Computed values

| compound | space group | method | result |
|---|---|---|---|
| monoclinic K4Pd2S5O | Cm, #8 | HSE06 | average bond length from O to its 2 closest atoms 2.167 angstrom; average bond length from S to its 2 closest atoms 2.425 angstrom |
| orthorhombic In4SOTe4 | Imm2, #44 | HSE06 | average bond length from O to its 2 closest atoms 1.994 angstrom |
| monoclinic PbB2SO2F2 | Cm, #8 | r2SCAN+rVV10 | average bond length from O to its 2 closest atoms 1.437 angstrom |
| monoclinic Fr2CuAgSO3 | Cm, #8 | HSE06 | average bond length from O to its 2 closest atoms 1.922 angstrom; average bond length from S to its 2 closest atoms 2.219 angstrom |
| monoclinic PbB2S2OF2 | Cm, #8 | r2SCAN+rVV10 | average bond length from O to its 2 closest atoms 1.442 angstrom; average bond length from S to its 2 closest atoms 1.960 angstrom |